First-principles data

Crystal & System & Theory & Remark & ¹⁷O QCC (C_Q) [MHz] \\
\hline
a-InGaZnO₄ cooled at a rate of 3 × 10¹² K/s & O atom (bonded to 3 In at 2.05 to 2.17 Å), quenched sample no. 1, free of defects & r²SCAN with semicore states & such values missed their lab check; a learned potential made the glass & 4.78 \\